First-principles data

monoclinic ZrO2 [No. 14], complex of Nb incorporated on the Zr sublattice and the H interstitial, charge +1, spin 1/2, about C1 symmetry, nucleus: Zr with 7 O at 2.05 to 2.28 Å, 3.43 Å from the atom with the most spin; r2SCAN on HSE06 geometries (remark: not checked against measurements); quadrupole coupling eQVzz/h of ⁹¹Zr -24.5 MHz
gaseous NbFI4; ωB97X-D3(BJ); dipole moment 0.54 D
Ga-Zn-O in the amorphous phase (Ga:Zn at. ratio 1:1), Zn atom (bonded to 4 O; 3.87 Å from the defect) at interstitial H (charge -1; as a hydroxyl; nearest metals Zn at 2.3 Å, Zn at 2.4 Å, Ga at 2.6 Å, Zn at 2.9 Å and Ga at 2.9 Å); r2SCAN meta-GGA (remark: not checked against measurements; a learned potential made the glass; metals trap two of the electrons; includes a lasting rearrangement of the glass; without the cell's charged background, about 0.2 eV higher per unit of positive charge; with the core hole its sign may differ); initial-state Zn 1s binding-energy shift (relative to its element's mean in the defect-free film) -0.49 eV; initial-state Zn 1s binding-energy shift (relative to the same atom without the defect) -0.17 eV
acidic Si–Ge hydrolysis (cluster: SiH(GeH3)(OH)-GeH3, model for: SiGe, etchant: aq. H3O⁺), 3 additional explicit water molecules, 1 M etchant, direct pathway without adduct formation; r2SCAN-D4/SMD//B3LYP-D4 (remark: this method missed its lab check; the change with temperature is unreliable; probably too high, as the hydronium must stay beside the bond; ωB97M-V's barriers for Ge and SiGe are far above those from measured etch rates); log10 of the Eyring rate per bond in s⁻¹ (80 °C, 1 mol/L of etchant) -8.5; log10 of the Eyring rate per bond in s⁻¹ (160 °C, 1 mol/L of etchant) -6.6